Simulation summary

GW (G₀W₀@HSE06) gives Al₂STe₂ in Imm2, orthorhombic a calculated bandgap energy of 3.6 eV.
B3PW91 predicts that SnZrO₄ in I4̄m2, tetragonal has a calculated bandgap energy of 5.2 eV.
SCAN0 predicts that Mg3BN3 in P63/mmc (at 12 GPa) has a calculated bandgap energy of 3.6 eV.
HSE06 predicts that ordered VW₀.₅Mo₀.₅ in Fm3̄m, cubic (P = 1.5 GPa) has a calculated bandgap energy of 0.0 eV.
HSE06 gives Hf₂ScN₃ in Immm, orthorhombic a calculated bandgap energy of 0.0 eV.
DD-RSH-CAM predicts that TlCuAgInCl6 in R3 has a calculated bandgap energy of 5.1 eV.
HSEsol predicts that AgZnIn2 in Amm2 has a calculated bandgap energy of 0.0 eV.
HSE06 gives ZnCaAsN in P4/nmm, tetragonal a calculated bandgap energy of 0.0 eV.
vdW-DF-cx gives Zn₂Ni₃La in P6/mmm, hexagonal a calculated bandgap energy of 0.0 eV.
PBEsol gives Pb₃GeSn₂S₂Se₄ in Amm2, orthorhombic a calculated bandgap energy of 0.0 eV.
HSE06 gives ordered Mg₀.₄Cd₀.₄Hg₀.₂Te in R3m, rhombohedral a calculated bandgap energy of 1.3 eV.
HISS predicts that SnMgNa₂Se₄ in I4̄, tetragonal (P = 2 GPa) has a calculated bandgap energy of 3.0 eV.
mBJ predicts that BiTa₂K₃O₉ in P3̄m1, trigonal (+1.5% (0001) biaxial strain) has a calculated bandgap energy of 2.4 eV.
HSE06 gives LuLaLi₂Te₄ in P2/m, monoclinic a calculated bandgap energy of 1.7 eV.
HSE06 gives VTlCs₂Se₄ in I4̄2m, tetragonal a calculated bandgap energy of 2.5 eV.
LDA+U gives Er₂SbO₂ in I4/mmm, tetragonal (using the La₂SbO₂ cell parameters) a calculated bandgap energy of 0.0 eV.